## Mg3MoO6 (R-3), electrons
HSE06 + spin-orbit coupling results
max. power factor/τ (T = 300 K): 19 ×10¹⁰ W/(m K² s)
max. power factor/τ (T = 600 K): 24 ×10¹⁰ W/(m K² s)
max. power factor/τ (T = 900 K): 23 ×10¹⁰ W/(m K² s)

## Ag6Au12Sb (R-3)
DFT-r2SCAN results
Au–Au nearest-neighbor distance: 2.77 Å
Ag–Au nearest-neighbor distance: 2.78 Å
Au–Sb nearest-neighbor distance: 2.87 Å